Calculated properties

formula & system & method & remark & result \\
\hline
B diffusion along the coincidence interface of Rh(111) with Ti(0001) & matched at 16:13 surface cells, rotated by 13.9°, Ti strained by 1.6% and 1.6% & r2SCAN meta-GGA & this method missed its lab check; an idealized interface; metastable, as the host can rebuild around the defect & energy of the substitutional B above the most stable state of B there 1.30 eV \\
B diffusion along the Σ5 (310)[001] symmetric tilt grain boundary in fcc Cu & - & DFT (PBEsol) & the same calculation in r2SCAN missed its lab check & energy of the substitutional B above the most stable state of B there 0.83 eV; energy of the interstitial B above the most stable state of B there 0.00 eV \\
B diffusion along the Σ3 (110) twist grain boundary in bcc Mo & - & r2SCAN meta-GGA & this method missed its lab check & energy of the substitutional B above the most stable state of B there 1.03 eV; energy of the interstitial B above the most stable state of B there 0.00 eV \\
B diffusion along the coincidence interface of Ir(111) with N-terminated TiN(111) & matched at 16:13 surface cells, rotated by 13.9°, TiN strained by 0.8% and 0.8% & DFT (PBEsol) & the same calculation in r2SCAN missed its lab check; an idealized interface & energy of the substitutional B above the most stable state of B there 0.00 eV; energy of the interstitial B above the most stable state of B there 0.13 eV \\